DFT results

reactant complex of the gas-phase protolysis Ru(EtCp)(dmpd) + HCOOH → Ru(HCOO)(dmpd) + EtCpH, singlet; EtCpH: 1-ethylcyclopentadiene, dmpd: 2,4-dimethylpentadienyl / ωB97M-V//ωB97X-D3(BJ) (remark: not checked against measurements) / enthalpy change from the free reactants at 298 K: -40.8 kJ mol⁻¹
a-TiO₂, reaction Ti-O + CH3OH → Ti-OCH3 + H-O of one molecule with one Ti-O bond, one representative bond, d(Ti–O) = 1.96 Å, forming ∠Ti–O–Ti = 99° and 102°, attacked Ti bound to 6 O, leaving O to 3 Ti / r2SCAN+rVV10 (remark: barely checked against measurements; a learned potential made the glass; other bonds change too; probably about 0.2 eV too low, to judge by coupled cluster on molecules; the search is unsure in glasses with a metal; the attacked bond doesn't fully break) / E_TS (vs. free gas + empty glass): 3.75 eV
Fe at the Σ5 (210)[001] symmetric tilt grain boundary in bcc Mo, one solute atom per 0.89 nm² / DFT (r2SCAN) (remark: not checked against measurements) / energy change on moving the solute from a substitutional site in bulk Mo to the free-surface site where cleavage leaves it: -0.94 eV
clean m-HfO₂(001), C atom (in C2H5O; bonded to 3 H and C) of reacted Si(OEt)4 (split into C6H15O3Si (on Hf and O) and C2H5O (on Hf)), surface coverage 0.95 nm⁻² / r2SCAN ΔSCF on r2SCAN+rVV10 geometries (remark: not checked against measurements; the surface is metastable, as it has a lower form; other products may be lower) / C 1s core-level shift (CLS) relative to C bonded to 3 H and C in gas-phase Si(OEt)4: 0.10 eV / initial-state part of the C 1s shift (relative to C bonded to 3 H and C in gaseous Si(OEt)4): 1.22 eV / final-state (screening) part of the C 1s shift (relative to C bonded to 3 H and C in gaseous Si(OEt)4): -1.12 eV
reaction RhCp(CO)2* → Rh(cyclo[CCHCHCHCH])(CO)2* + H* on Rh(211) precovered with 7.3 CO per nm², supercell area of 1.78 nm² / RPBE//rev-vdW-DF2 (remark: the barrier may be too high, as the path starts above the reactants' lowest state; the clean surface was searched harder than the layer) / TS energy shift, covered minus clean surface, gas-referenced: 2.82 eV
tin adatom on platinum (100) / r2SCAN+rVV10 (remark: this method missed its lab check on barriers) / ΔE_hop, easy direction: 0.857 eV / energy barrier for the exchange mechanism with a surface atom: 0.722 eV
(111) face of bare nickel, ordered monolayer of the phosphonic acid C8H19O3P (R-PO(OH)2 → RPO3* + H2, R = octyl), coverage 3.85 molecules nm⁻², 1 per surface cell / rev-vdW-DF2 (remark: this kind of calculation missed its lab check) / film thickness from the topmost atom of the uncoated substrate to the topmost atom of the monolayer, ignoring hydrogen: 9.9 angstrom
alpha-quartz SiO2 (space group P3221), P on Si's site next to P on Si's site, net spin 1 μB at charge -1 and 0 μB at charge -2, in a metastable form at charge -1 / DD-r2SCAN (remark: one charge is never the lowest (negative U); such values missed their lab check) / Franck–Condon shift d_FC in charge state -1, from the geometry of charge state -2: 1.89 eV / Franck–Condon shift d_FC in charge state -2, from the geometry of charge state -1: 2.07 eV
hexagonal La2O3 (space group P-3m1), N on O's site next to Si on La's site, charge +2, at a 4-fold site of O, C1 symmetry, local vibrational mode: the 5th highest of 5, shared by the defect's N and Si / DFT (r2SCAN) (remark: its lab check passed, but had no case like this) / harmonic wavenumber: 673 1/cm / harmonic wavenumber for ²⁸Si → ³⁰Si isotopic substitution at the Si atom of the defect: 670 1/cm / harmonic vibrational frequency with the defect's ¹⁴N replaced by ¹⁵N: 661 1/cm / harmonic wavenumber after ¹⁶O → ¹⁸O isotopic substitution of one oxygen atom 1.53 Å from the defect's nitrogen: 662 1/cm
Mg-doped zinc-blende ZnS (25% of cations replaced), 0 GPa, Zn₃₆Mg₁₂S₄₈ quasirandom supercell, single configuration / HSE06 on r2SCAN+rVV10 geometries (remark: not checked against measurements) / valence-band-edge shift from the wurtzite phase, referenced to the anions: -0.01 eV / CBM offset from the wurtzite phase with alignment at the anions: -0.08 eV
Si-N bond-breaking reaction in wet etching of silicon nitride by aqueous HF plus H₃O⁺ (cluster model Si(OH)₃-NHSi(NH₂)₃), associative mechanism, 3 additional explicit waters, preformed etchant complex at 1 mol/L / LC-ωPBE-D3(BJ)/SMD//B3LYP-D4 (remark: this method missed its lab check; ωB97M-V's Si-N barriers are far below those from measured etch rates) / Gibbs energy of activation at 25 °C taken as the largest increase from the reactants or any preceding minimum: 37.4 kJ mol⁻¹ / log10 of the Eyring rate constant per bond (s⁻¹) at 25 °C and 1 M preassociated etchant: 6.2
amorphous In-Ga-Zn oxide (In:Ga:Zn = 3:1:1), O atom (bonded to 2 In and 2 Zn at 1.93 to 2.16 Å), defect-free, quenched sample 8 / HSE06 on r2SCAN geometries (remark: such values missed their lab check; a learned potential made the glass) / electric quadrupole coupling constant C_Q of the O-17 nucleus: 2.36 MHz
isolated H adatom on the bare RuAl(110) surface / transition-state theory on r2SCAN+rVV10 with rev-vdW-DF2's prefactor (remark: this method missed its lab check on barriers; the program warned about an electronic state; the slab's magnetism may be an artefact) / jump rate per path in the next-easiest direction after the easiest at 25 °C: 100 s⁻¹ / jump rate per path in the next-easiest direction after the easiest at 100 °C: 17000 s⁻¹ / jump rate per path in the next-easiest direction after the easiest at 250 °C: 6.2e+06 s⁻¹ / jump rate per path in the next-easiest direction after the easiest at 400 °C: 1.7e+08 s⁻¹
Nb_Ga-doped α-Ga₂O₃ (R-3c) at 3.12% Ga-site occupancy (1.3×10^21 cm^-3), without spin-orbit coupling, periodic arrangement of neutral dopant atoms, undoped bulk r2SCAN cell dimensions / HSE06 on r2SCAN geometries (remark: not checked against measurements) / calculated undoped host band gap: 4.616 eV
bare α-Al2O3(0001), F atom (bonded to S; F-S 1.54 Å) of intact adsorbed SF4, coverage 0.73 per nm² / PBEsol ΔSCF on r2SCAN+rVV10 geometries (remark: not checked against measurements; partly dissociated, with a bond stretched by over 18%; at best metastable, as a reacted form is lower; less sure, as electrons probably drifted into a level that the hole pulls down) / F 1s XPS peak shift on the binding-energy scale (zero at F bonded to S in gas-phase SF₄, with its heavy neighbor 1.56 Å away): -1.34 eV
I-doped SnO₂ (P42/mnm, 2.08% of O sites substituted, 1.1×10²¹ cm⁻³), periodic charge-neutral dopants, lattice of the undoped crystal from r2SCAN, site point group m, no spin-orbit coupling / HSE06 on r2SCAN geometries (remark: this method missed its lab check; another form is close in energy, and other methods may prefer it) / electron effective mass from the plasma frequency: 0.379 m_0 / bare free-carrier plasmon energy: 2.05 eV